Formula; Space group; System; Theory; Remark; Electron effective mass [electron masses]
LiTaRhTl; F-43m, cubic; -; PBEsol; -; 3.64
Pb4GeSe5; I4, tetragonal; -; GLLB-SC; -; 0.26
GeO2; I41/amd, tetragonal; -; LDA; -; 0.26
InGa5P6; Pmm2, orthorhombic; -; LDA; doubtful; 0.19
LuAgMo2O8; P-3m1, trigonal; -; HSE06; -; 1.91
ScInAlN3; P3m1, trigonal; under uniaxial strain of -1.2% in the [0001] direction; LAK; -; 0.33
Zr4Fe2Pt2SbAs3; C2, monoclinic; ε_biax = -3% in the (100) plane; r2SCAN; doubtful; 0.64
ZrP2O6H2; P-3m1, trigonal; ε_biax = -0.8% in the (0001) plane; HSE06+D3; doubtful; 1.09
CO2; P42/mnm, tetragonal; -; HSE06+D3; -; 0.71
C5H13O3P; P21/c, monoclinic; -; rVV10; -; 0.64
SrSn3Ti4O12; Amm2, orthorhombic; -; PBEsol; doubtful; 1.13
SrScAgTe3; P21/m, monoclinic; -; r2SCAN; -; 0.50
YGaAl2N4; C2/m; -; r2SCAN; -; 0.48
SnPtS4; C2/m, monoclinic; -; MS2; -; 0.64
Bi2SeO6; Ccce; -; PBEsol; -; 0.47
LaScAl2O6; P4/mmm, tetragonal; -; r2SCAN; -; 0.83